Calculated properties

Crystal, Symmetry, System, Theory, Remark, Result
LiHFeAsO5, P-1, "Br substituting for O (site 4 of 5), 1 in 20", DFT-PBEsol, not the ground state, net spin moment of the cell 19 μB; largest spin moment on one atom 3.880 μB
Cu2CdSiS2Se2, C2, "Zn substituting for Cd, 1 in 4", PBEsol+D3, -, calculated widest gap near the Fermi level 0.888 eV; calculated gap between filled and empty levels 0.888 eV
Rh8Ti, -, "(110)-oriented film, ~11 Å thick ({100} of the parent cubic lattice), outermost Rh replaced by Pt", DFT-PBEsol, -, work function 5.4 eV
orthorhombic Al3Ca2, "Fdd2, no. 43", -, PET-MAD-S 1.6 (machine-learned potential), -, lowest optical phonon at the zone centre (negative if imaginary) 115.1 cm⁻¹
rhombohedral P3Te4Y8Zn, "R-3m, no. 166", "point defect V_Y (q = 0) (next to 3 P and 3 Te), 32-atom supercell, referenced to the pure elements", r2SCAN+SOC, doubtful: it includes the strain energy of another functional's geometry, formation energy 3.3 eV
tetragonal Fe4MnNi4Pt, "P4mm, no. 99", "(110)-oriented surface, d_slab = 5.4 Å", DFT-r2SCAN, -, surface energy 2.2 J/m²
tetragonal FrNaTe, "P4/nmm, no. 129", -, DFT-r2SCAN, -, volume 42 Å³ per atom
tetragonal CrRh3, "I4/mmm, no. 139", "(100)-oriented surface, d_slab = 3.7 Å", DFT-PBEsol, -, surface energy 2.8 J/m²
orthorhombic Br2LuS2Sc, "Pmm2, no. 25", "freestanding sheet, 1 monolayer", r2SCAN+D3(BJ), -, formation energy -2.3 eV per atom
cubic MgPtRhSc, "F-43m, no. 216", "(110)-oriented surface, d_slab = 4.5 Å", DFT-PBEsol, -, density of states within about 0.2 eV of the Fermi level 0.339 states/eV per atom
tetragonal Ag2CuSnTe4, "I-42m, no. 121", "(100)-oriented surface, d_slab = 12.2 Å", BEEF-vdW, -, calculated band gap 0.0 eV
CaV2O4, Cmcm, "Cd substituting for V, 1 in 12", DFT-r2SCAN, -, lattice constant a 3.050 Å; lattice constant b 9.810 Å; lattice constant c 10.03 Å; mean distance from the doped site to its 6 nearest neighbours 2.253 Å; change in volume per atom 1.657 %
tetragonal magnesium indium selenide, "I-42m, no. 121", "point defect S_Se, dopant: S, 5%", DFT-HSE06, -, calculated widest gap near the Fermi level 2.009 eV; calculated gap between filled and empty levels 2.009 eV
L12 CrPt3, Pm-3m, "Ga substituting for Pt, 1 in 24", DFT-PBEsol, -, density of states within about 0.4 eV of the Fermi level 0.957 states/eV per atom; spin polarisation near the Fermi level 66.95 %; net spin moment of the cell 22.41 μB; largest spin moment on one atom 2.837 μB
CoCr2Te4, -, "(001) film, about 12 Å thick (on the ordered crystal's own axes)", DFT-PBEsol, -, magnetic moment 1.0 μB per atom
monoclinic SnTe4Y4, "C2/m, no. 12", "(010)-oriented surface, d_slab = 6.4 Å", DFT-r2SCAN, -, work function 3.9 eV
α-MoB2, P6/mmm, "Zn substituting for Mo, 1 in 8", r2SCAN+SOC, -, density of states within about 0.4 eV of the Fermi level 0.419 states/eV per atom
monoclinic AgAu3Sr2, "Cm, no. 8", "point defect V_Ag (q = 0), 24 atoms per supercell", r2SCAN+SOC, -, density of states within about 0.4 eV of the Fermi level 0.321 states/eV per atom
tetragonal Ac3IO4, "P4/mmm, no. 123", "point defect V_I (q = 0), 32-atom supercell, referenced to the pure elements", DFT-r2SCAN, -, formation energy 4.1 eV
MgYCu4, F-43m, -, SevenNet-l3i5 (machine-learned potential), -, volume 16 Å³ per atom
monoclinic Ga6SSe2Y6, "C2/m, no. 12", -, DFT-PBEsol, -, volume 21 Å³ per atom
monoclinic PtS6Ta2, "C2/m, no. 12", "point defect P_S (site 1 of 3), 1 of 18 replaced", rVV10, -, substitution energy 1.6 eV
tetragonal Pt6TiY, "P4/mmm, no. 123", "point defect V_Ti (q = 0), 32 atoms per supercell", DFT-r2SCAN, -, mean outward shift of the defect site's first shell of neighbours -0.009 Å; largest shift of a host atom 0.025 Å
monoclinic Ge5Si7, "P2, no. 3", "point defect V_Si (q = 0) (site 3 of 5), 48-site supercell, μ_Ge at the Ge-rich limit", r2SCAN+rVV10, doubtful: it includes the strain energy of another functional's geometry, formation energy 3.4 eV